First-principles data

Q: What does a collision-limit estimate on PBE0-D3(BJ) give for the gas-phase reaction Y(iPr-amd)3 → Y(iPr-amd)2 + iPr-amd (iPr-amd: N,N'-diisopropylacetamidinato) (remark: not checked against measurements; the functionals disagree widely)?
A: The maximum possible log10 k∞ at 200 °C, k∞ in s⁻¹ is -31.0, the maximum possible log10 k∞ at 300 °C, k∞ in s⁻¹ is -21.8 and the maximum possible log10 k∞ at 400 °C, k∞ in s⁻¹ is -15.3.

Q: What does ωB97M(2)//PBE0-D3(BJ) give for the gas-phase reaction Bi(NMe2) → Bi + NMe2 (remark: not checked against measurements; a ground state's spin is unsure)?
A: The bond dissociation enthalpy at 298 K is 149.6 kJ/mol.

Task: estimate the binary-encounter-Bethe (BEB) theory on Hartree-Fock orbitals with an ωB97M-V threshold result for gaseous SiPh(OMe)2 (name: dimethoxo(phenyl)silicon) (remark: not checked against measurements).
Answer: k$_{iz}$ (Maxwellian, T$_e$ = 2 eV) 9.4e-16 m³/s, k$_{iz}$ (Maxwellian, T$_e$ = 3 eV) 5.7e-15 m³/s, k$_{iz}$ (Maxwellian, T$_e$ = 5 eV) 3.2e-14 m³/s and k$_{iz}$ (Maxwellian, T$_e$ = 10 eV) 1.6e-13 m³/s

Q: What does r²SCAN+rVV10//rev-vdW-DF2 give for the surface reaction CH$_3$C(C)CHC(CH)CH$_3$(ads) + O(ads) → CH$_3$C(C)CHC(C)CH$_3$(ads) + OH(ads) on Ru(0001) (remark: not checked against measurements)?
A: The reaction energy for separately adsorbed reactants and products is 0.36 eV.